Compound & Symmetry & System & Functional & Result \\
\hline
InRbSe & Cmcm, orthorhombic & +1% [010] uniaxial strain & PBEsol & E(ε) − E(0) 0.403 meV atom⁻¹; tension-positive uniaxial stress 0.382 GPa \\
Br3Cl2In2Tl3 & Cm, monoclinic & ε_biax = +2.4% in the (001) plane, all other strains zero & LDA & E(ε) − E(0) 6.613 meV atom⁻¹; avg. in-plane stress (+ = tension) 1.298 GPa \\
Al2GaInP4 & P-42m, tetragonal & +0.8% [001] uniaxial strain & r²SCAN & E(ε) − E(0) 0.360 meV atom⁻¹; tension-positive uniaxial stress 0.694 GPa \\
Cd4Mg2SSe4Te & C2/m, monoclinic & ε_biax = -2.25% in the (001) plane, all other strains zero & N12 & E(ε) − E(0) 11.64 meV atom⁻¹; avg. in-plane stress (+ = tension) -3.583 GPa \\